Calculated properties

- InGaZnO4 in P2/m, Al on Ga's site next to interstitial F, Ga and Zn ordered in rows, charge 0, spin 1/2, about C1 symmetry, nucleus: In with 6 O at 2.14 to 2.25 Å, 4.94 Å from the atom with the most spin: DFT-HSE06 (remark: the sign means little, as η is near 1) indium-115 quadrupole coupling constant eQV_zz/h -169 MHz, η 0.91
- bixbyite In2O3 in Ia-3, No. 206, substitutional Li on the In site, charge -1, spin 1/2, on the In site with 6 O at a mean 2.19 Å, about C1 symmetry, nucleus: In with 6 O at 2.13 to 2.26 Å, 2.26 Å from the atom with the most spin: PBEsol on HSE06 geometries (remark: this charge is never the stable one) indium-115 quadrupole coupling constant eQV_zz/h 146 MHz, net unpaired spin inside the atomic Voronoi polyhedron -0.005 electrons